{"compound": "amorphous InGaZnO4 cooled from the melt at 270 K/ps", "system": "Ga atom (bonded to 4 O; 3.31 Å from the defect) at an O vacancy (charge 0; the missing O was bonded to 2 In, 1 Ga and 1 Zn; nearest metals Ga at 1.5 Å, Zn at 2.2 Å, In at 2.3 Å, In at 2.8 Å and Ga at 3.3 Å)", "method": "DFT (r2SCAN)", "remark": "such values missed their lab check; a learned potential made the glass", "⁷¹Ga quadrupole coupling constant (C_Q) [MHz]": 15.8, "quadrupolar asymmetry parameter ηQ": 0.40}